Formula & System & Theory & Remark & ⁷⁵As hyperfine principal component A$_1$ (ordered by increasing magnitude) [MHz] & ⁷⁵As hyperfine principal component A$_2$ (ordered by magnitude) [MHz] & ⁷⁵As hyperfine principal component A$_{zz}$ (largest in magnitude) [MHz] \\
\hline
GaAs & substitutional Ti on the Ga site (TiGa), charge -1, spin 1, about Td symmetry, nucleus: As with 3 Ga at 2.42 to 2.43 Å and 1 Ti at 2.54 Å, 2.54 Å from the atom with the most spin, mean of 4 alike & HSE06 hybrid DFT & the isotropic part lacks core polarization; in a test radical the isotropic part was over 25% off the all-electron value & -44.3 & -44.3 & -49.1 \\